{"formula": "Ba3MgLa3Se8", "sg": "R-3m", "case": "La_{Ba}^0, 30-atom simulation cell, with respect to the elemental phases", "xc": "vdW-DF3-opt1", "remark": "doubtful: it includes the strain energy of another functional's geometry", "defect formation energy [eV]": 0.47}